Calculated properties

| crystal | symmetry | functional | result |
|---|---|---|---|
| O$_4$SbSc | P2$_1$/c | r2SCAN | cell volume per atom 11.9 A^3/atom |
| CaMnO$_6$Si$_2$ | R$\bar{3}$ | HSE06 | theoretical bandgap 3.46 eV |